Calculated properties

Crystal & Space group & System & Method & Result \\
\hline
MnV$_{5}$B$_{8}$ & C2, monoclinic & biaxially strained by -1% in the (100) plane & TASK & near-Fermi-level density of states (DOS, window half-width ≈ 0.4 eV) 0.317 states/eV per atom; spin polarisation in the vicinity of the Fermi level 2.79 % \\
FePt$_{5}$ & P4/mmm, tetragonal & magnetic ordering: 120° spiral & AM05 & near-Fermi-level density of states (DOS, window half-width ≈ 0.4 eV) 1.302 states/eV per atom; highest spin moment of any atom 2.814 Bohr magnetons; relative energy ΔE (FM start = 0) 95.52 meV per Fe atom \\
Y$_{2}$ScNi$_{9}$ & R$\bar{3}$m, rhombohedral & at p = 1.5 GPa & BEEF-vdW & near-Fermi-level density of states (DOS, window half-width ≈ 0.4 eV) 0.969 states/eV per atom; spin polarisation in the vicinity of the Fermi level -5.64 %; highest spin moment of any atom 0.072 Bohr magnetons \\
tetragonal URh2Ge2 & I4/mmm & uniaxial ε_[100] = +2.4%, ε_⊥ = 0 & LDA & near-Fermi-level density of states (DOS, window half-width ≈ 0.4 eV) 1.708 states/eV per atom; highest spin moment of any atom 1.860 Bohr magnetons; strain energy per atom 7.530 meV atom⁻¹; σ (uniaxial, tension positive) 5.385 GPa \\